Calculated properties

Task: estimate the r²SCAN+rVV10 result for polar orthorhombic (Pca21) HfO₂ with Ni on 9.38% of the cation sites and compensating vacancies on 4.69% of the O sites (stress-free, one quasi-random Hf29Ni3O61 cell).
Answer: effective number of nearest neighbors of Ni 4.9, average first-shell bond length of Ni 2.052 Å, effective number of nearest neighbors of Hf 6.5, average first-shell bond length of Hf 2.119 Å, effective number of nearest neighbors of O 3.4 and average first-shell bond length of O 2.115 Å

Task: estimate the DFT (r2SCAN) result for polar orthorhombic (Pca21) Hf₀.₅Zr₀.₅O₂ with Sc on 6.25% of the cation sites and compensating vacancies on 1.56% of the O sites ((001) film at -3% biaxial strain, one quasi-random Hf15Zr15Sc2O63 cell, uniform polarization reversal with the polar and spacer layers swapping roles) (remark: the same calculation in r2SCAN+rVV10 missed its lab check; real films switch at far lower fields).
Answer: Ec,int from the path's maximum slope, forward direction 11.7 MV/cm and homogeneous-switching coercive field from the path's steepest slope, backward 11.5 MV/cm

Task: estimate the ωB97M-V//ωB97X-D3(BJ) result for gaseous CH3CH(CH)CH3 (remark: not checked against measurements).
Answer: adiabatic ionization energy (rearranged cation) 5.50 eV

Task: estimate the RPBE//r²SCAN+rVV10 result for the etch step (*Si)2(*SiF)GeF + HF(g) → (*Si)2GeF2 + *SiHF (HF breaking the Ge-Si dimer bond) on Si₀.₅Ge₀.₅(100)-(2×1), with one F on each dimer atom (at a site where one Ge atom starts bonded to F at 1.74, Si at 2.40, Si at 2.41, Si at 2.46 Å, 1.22 nm² cell) (remark: not checked against measurements; one random arrangement of the alloy).
Answer: initial-state adsorption energy E_ads (negative values indicate binding) -0.01 eV and ΔE_rxn (separated reactants → product) -0.18 eV

Q: What does PBEsol (partly with r²SCAN force constants) + T-matrix and Boltzmann transport give for Ni(C) in 3C-silicon carbide (neutral, 1e20 defects/cm³) (remark: the same calculation in r2SCAN missed its lab check; from a small supercell, whose images affect the defect strongly; the force constants are rough)?
A: The mean rate of pure mass-difference scattering of phonons by defects at 2 THz is 0.23 ns⁻¹, the mean rate of pure mass-difference scattering of phonons by defects at 3 THz is 1.5 ns⁻¹, the mean rate of pure mass-difference scattering of phonons by defects at 4 THz is 6.8 ns⁻¹, the mean rate of pure mass-difference scattering of phonons by defects at 6 THz is 100 ns⁻¹, the mean rate of pure mass-difference scattering of phonons by defects at 8 THz is 95 ns⁻¹ and the mean rate of pure mass-difference scattering of phonons by defects at 12 THz is 52 ns⁻¹.

Q: What does r²SCAN-D4/SMD//B3LYP-D4 give for Ga–N bond cleavage in Ga(OH)₂(H₂O)-NHGa(OH)₂(H₂O) (a cluster model of GaN) by H₂SO₄ in aqueous solution (3 further explicit waters, etchant at 1 mol/L, its parts already together, a path on which the metal first binds the new group) (remark: this method missed its lab check; the vibrations don't confirm a saddle; includes the metal's uptake of water; the metal may hold too few waters; forms with a further bridge, which can be much lower, were left out)?
A: The Gibbs free energy of the first transition state (Ga-O bond formation and H transfer) relative to the separated reactants at 25 °C is -34.0 kJ/mol.

Q: What does LAK give for H interstitial in an amorphous HfO₂ stack sandwiched between TiN(001) electrodes, with 5.2 more O atoms per nm² (3.2 Å inside the electrode from interface 1, 8.6×10¹³ per cm²) (remark: one site in one model; only its sign was checked against measurements)?
A: The change in electron barrier height, ΔΦB,n (positive = higher EWF) is 0.00 eV.

Task: estimate the LC-ωPBE-D3(BJ)/SMD//B3LYP-D4 result for the aqueous reaction H2O + SiHF2(OH) → SiF2(OH)2 + H2 (undissociated molecules at 1 mol/L in pure water, no explicit solvent) (remark: checked against only a few measurements).
Answer: ΔrG(25 °C) -82.1 kJ/mol

Task: estimate the r²SCAN ΔSCF on r²SCAN+rVV10 geometries result for an O atom (in C2H6GaO; bonded to H and Ga, and to Zn of the surface) of the adsorbed product of the step O-GaEt2* + H2O → O-GaEt(OH)* + C2H6 (earlier: GaEt3 binds at O-H and loses Et as C2H6) on hydroxylated wurtzite ZnO(0001), with 5.6 bridging OH per nm² (coverage 0.92 per nm²) (remark: its lab check passed, but had no case like this; the slab has an unscreened polarization field; the product may have lower forms).
Answer: O 1s core-level shift from the substrate line (final-state part only) 1.19 eV

Q: What does r²SCAN on r²SCAN+rVV10 geometries give for the reaction Ga-O + H2O → Ga-OH + H-O of one molecule with one Ga-O bond in amorphous Ga2O3 (at one 1.82 Å bond picked as typical, with the attacked Ga bonded to 4 O, and the leaving O to 3 Ga at angles of 119° and 133° to the bond) (remark: the same calculation in r2SCAN+rVV10 missed its lab check on reaction energies; a learned potential made the glass; other bonds change too; the search is unsure in glasses with a metal; the attacked bond doesn't fully break)?
A: The E(product) − E(empty glass) − E(free molecule) is -0.06 eV.

Q: What does DFT (r2SCAN) give for an O atom (bonded to 2 Ga and 1 Zn at 1.80 to 2.01 Å) in amorphous In-Ga-Zn oxide (In:Ga:Zn = 2:2:1) (defect-free, quenched sample 4) (remark: such values missed their lab check; a learned potential made the glass; the sign means little, as η is near 1)?
A: The ¹⁷O C_Q is 3.63 MHz and the asymmetry parameter η of the electric field gradient tensor is 0.96.

Task: estimate the rev-vdW-DF2 result for MoOCl₄ adsorbed on H-precovered Mo(321) with 10.8 H atoms per nm² (1.11 nm² cell) (remark: this method missed its lab check on clean surfaces; it may split as it lands).
Answer: chemisorption or physisorption energy (negative if bound) -5.19 eV and weakening of adsorption relative to the clean surface (positive if weaker) 1.68 eV

Task: estimate the DFT (r2SCAN) result for a free-standing 0.23 nm thick (111) film of TiAl (space group P4/mmm) (indices of the four-atom cell, 1 atomic layer) (remark: not checked against measurements; magnetic here, unlike the bulk, perhaps spuriously).
Answer: E − E_bulk per atom at 0 K 1.558 eV/atom and surface excess energy based on nominal area at 0 K 1.80 J/m²

Q: What does DFT (LDA) give for AbA BcB-stacked Janus bilayer MoSSe (S-Mo-Se/Se-Mo-S) (sites lettered from the bottom, anions in capitals, doped by two symmetric gates, carriers at 300 K, atoms held fixed, steps are vacuum above minus below, each extrapolated to the plane midway between the outermost atoms) (remark: the same calculation in r2SCAN+rVV10 missed its lab check)?
A: The potential step ΔV at 3×10¹³ cm⁻² hole doping is -30.9 mV, the potential step ΔV at 1×10¹³ cm⁻² hole doping is -42.7 mV, the potential step ΔV at 0.3×10¹³ cm⁻² hole doping is -48.1 mV, the ΔV (undoped) is -50.7 mV, the potential step at an electron density of 0.3×10¹³ cm⁻² is -47.8 mV and the potential step at an electron density of 1×10¹³ cm⁻² is -41.6 mV.

Q: What does harmonic transition-state theory on optB88-vdW//rev-vdW-DF2 give for the reaction Rh(acac)3* → Rh(acac)2* + acac* on Rh(111) precovered with 2.5 CH3 per nm² (1.57 nm² cell, acac: acetylacetonate) (remark: the same calculation in rev-vdW-DF2 missed its lab check on clean surfaces' barriers; the layer rearranges into a higher form than its reference, and a lower one may exist; the search may have missed a lower arrangement of the layer; DFT didn't follow the whole path; the saddle is mainly another motion than the bond's breaking; may be too fast, as any rise to the separated fragments isn't counted)?
A: The 200 °C forward rate constant, log10(k/s⁻¹) is 3.1, the 300 °C forward rate constant, log10(k/s⁻¹) is 5.0 and the 400 °C forward rate constant, log10(k/s⁻¹) is 6.3.

Task: estimate the LAK on r²SCAN geometries result for an In atom (neighbours O at 2.13, 2.17, 2.28, 2.29 and 2.30 Å; nearest metal Ga at 3.08 Å; 1.85 Å from the defect) with the most spin in its sphere at an O vacancy (charge +1; the missing O was bonded to 2 In and 2 Zn; nearest metals In at 1.9 Å, In at 2.3 Å, Zn at 2.3 Å, Zn at 2.4 Å and Zn at 3.4 Å) in amorphous In-Ga-Zn oxide (In:Ga:Zn = 1:3:2) (remark: not checked against measurements; a learned potential made the glass; the isotropic part lacks core polarization; this form is never the stable one in HSE06).
Answer: ¹¹⁵In hyperfine tensor average (Axx + Ayy + Azz)/3 3663 MHz, ¹¹⁵In hyperfine coupling tensor principal component (smallest in magnitude) 3598 MHz, principal hyperfine parameter Aii of ¹¹⁵In (second largest in magnitude) 3600 MHz and largest-magnitude principal value of the ¹¹⁵In hyperfine tensor 3792 MHz

Task: estimate the r²SCAN-D4//ωB97X-D3(BJ) result for the gas-phase dissociation RhOI2 → RhI2 + O (remark: not checked against measurements; a ground state's spin is unsure).
Answer: BDE at 0 K 4.16 eV

Task: estimate the DFT (PBEsol) result for oxygen vacancy in Pt(111)/a-Al₂O₃/Pt(111) stack (2.2 Å from the electrode's outer plane at interface 2, at a site bonded to 2 Al + 1 Pt, 9.9×10¹³ per cm²) (remark: one site in one model; not checked against measurements).
Answer: defect formation energy at the electrode Fermi level, referenced to O₂ molecules 3.61 eV, ΔE_scav for O from this site to an interstitial position in the bulk-like part of the electrode (< 0 favourable) 4.68 eV and energy cost of taking O from this site to the nearer interface (negative = energy gain) 2.37 eV

Task: estimate the PBE0-D3(BJ)//ωB97X-D3(BJ) result for the gas-phase dissociative ionization e⁻ + SiCpMe → SiCp⁺ + CH3 + 2 e⁻ (remark: not checked against measurements).
Answer: thermochemical threshold at 0 K 7.86 eV

Q: What does PBE0-D3(BJ)//ωB97X-D3(BJ) give for the gas-phase dissociative electron attachment e⁻ + HfCp2H → HfCp2 + H⁻ (remark: not checked against measurements; a ground state's spin is unsure)?
A: The thermochemical threshold at 0 K is 2.64 eV.

Task: estimate the r²SCAN-D4//ωB97X-D3(BJ) result for the gas-phase dissociative electron attachment e⁻ + VCl3I → VCl2I + Cl⁻ (remark: not checked against measurements).
Answer: thermochemical threshold at 0 K -0.06 eV

Task: estimate the DFT (r2SCAN) result for interstitial H in amorphous InGaZnO₄ (cooling rate of 270 × 10¹² K/s) (charge 0, with H bonded to Zn at 1.74 Å, In at 2.06 Å, and 2.33 Å from the nearest O) (remark: a learned potential made the glass).
Answer: QB(H) -0.22 e

Q: What does rev-vdW-DF2//r²SCAN+rVV10 give for a neutral C atom on P's site in H-covered GaP(001)-2×2 (one H on each dimer, 1.18 nm² cell) (remark: r2SCAN+rVV10 missed its lab check)?
A: The segregation energy from the ninth atomic layer to the top atomic layer (a covered site) (negative if favourable) is -0.36 eV, the segregation energy from the ninth atomic layer to the top atomic layer (a threefold site next to one anion) (negative if favourable) is 0.24 eV, the segregation energy from the ninth atomic layer to the third atomic layer (negative if favourable) is -0.31 eV, the segregation energy from the ninth atomic layer to the fifth atomic layer (negative if favourable) is -0.04 eV and the segregation energy from the ninth atomic layer to the seventh atomic layer (negative if favourable) is -0.08 eV.

Task: estimate the CCSD(T)//ωB97X-D3(BJ) result for the gas-phase dissociative ionization e⁻ + Si(vinyl)Cl2 → SiCl2 + C2H3⁺ + 2 e⁻ (remark: not checked against measurements).
Answer: thermochemical threshold at 0 K 10.97 eV